Computed values

| Formula | Space group | Case | Functional | Remark | Reorganization energy in charge state +3, from the optimized geometry of charge state +2 [eV] | Mean number of phonons emitted (Huang–Rhys factor) on relaxing in charge state +3 from the charge +2 geometry | Effective mode energy in charge state +3, one-dimensional +3/+2 configuration coordinate [meV] | Reorganization energy in charge state +2, from the optimized geometry of charge state +3 [eV] | Mean number of phonons emitted (Huang–Rhys factor) on relaxing in charge state +2 from the charge +3 geometry | Effective mode energy in charge state +2, one-dimensional +3/+2 configuration coordinate [meV] |
|---|---|---|---|---|---|---|---|---|---|---|
| monoclinic IGZO (InGaZnO<sub>4</sub>) | P2/m | N on the O site, ordered cations, at the O site with nearest neighbours 2 Ga + 2 Zn (d<sub>avg</sub> = 1.99 Å), spin moment 2 μB in the +3 charge state and 1 μB in the +2 charge state | DD-r²SCAN | one charge is never the lowest (negative U); the spin is unsure; an unsure charge correction; such values missed their lab check | 1.46 | 61 | 21 | 1.71 | 64 | 24 |